Calculated properties

ωB97X-D3(BJ) run on gaseous IrCp(CO)(NCMe)⁺, doublet, rearranged, cation of: (acetonitrile)(carbonyl)(cyclopentadienyl)iridium finished: Hirshfeld charge on the Ir atom = 0.21 e, Hirshfeld spin population on the Ir atom = 0.54
ωB97X-D3(BJ) run on gaseous IrCp(NCMe)⁻, doublet, anion of: (acetonitrile)(cyclopentadienyl)iridium finished: Hirshfeld charge on the Ir atom = -0.02 e, Hirshfeld charge on the cyclopentadienyl ligand = -0.48 e, Hirshfeld spin population on the Ir atom = 0.70, Hirshfeld spin population on the cyclopentadienyl ligand = 0.18, Hirshfeld spin population on the acetonitrile ligand = 0.12